Calculated properties

Within MS-B86bl, BaCuGaSi2 (I-4m2) is found to have an electronic density of states near the Fermi level (within about 0.2 eV) of 0.205 states/eV per atom. Within LDA, MoNbTiZn (P4mm, no. 99) (uniaxially strained by -3% along [001]) is found to have an electronic density of states near the Fermi level (within about 0.2 eV) of 0.757 states/eV per atom, an average electron speed at the Fermi level of 3.107 10⁵ m/s, a strain energy of 8.491 meV atom⁻¹ and a uniaxial normal stress (compression negative) of -6.231 GPa. Within PET-MAD-S 1.6+D3(BJ) (machine-learned potential), BiI₆InRb₂ (R3̄, no. 148) is found to have a formation energy per atom of -1.23 eV atom⁻¹. Within PET-OMAD-S+D3(BJ) (machine-learned potential), ordered Al₂Se₁.₅S₁.₅ (Cm, no. 8) (uniaxially strained by +1% along [001]) (remark: without LO-TO splitting) is found to have a highest optical phonon frequency at Γ of 500 1/cm. PF5 (P63/mmc) (at 1 GPa) was studied in vdW-DF2, where its theoretical band gap Eg equals 6.82 eV. δ-Al₃Pd₂ (P3̄m1, no. 164) (3 GPa) was studied in r2SCAN (remark: without LO-TO splitting), where its highest optical phonon frequency at Γ equals 351 1/cm. Within HSE06, Sr4Ir4TlCdSi2 (I4mm) is found to have a formation energy per atom of -0.51 eV atom⁻¹. CaGeZn (P6₃mc, no. 186) (0.5 GPa) was studied in r2SCAN (remark: doubtful: it relaxed to a cell whose proportions differ from the given one's by over 8%; without LO-TO splitting), where its highest optical phonon frequency at Γ equals 242 1/cm.